crystal & system & theory & remark & length of the breaking Ni-C bond in the transition state [Å] & abs(ν$_{imag}$) at the TS, rigid slab [cm-1] & net atomic Bader charges summed over the adsorbate in the transition state [e] & ZPE difference between transition state and initial state [eV] \\
\hline
surface Ni(CH$_{2}$CHCH$_{2}$)$_{2}$ splitting into Ni(CH$_{2}$CHCH$_{2}$) and CH$_{2}$CHCH$_{2}$, all adsorbed, on Ni/Si-terminated NiSi(111) precovered with 2.6 H per nm² & surface cell area 1.16 nm² & rev-vdW-DF2 & the layer rearranges into a higher form than its reference, and a lower one may exist & 2.22 & 124 & -1.27 & -0.05 \\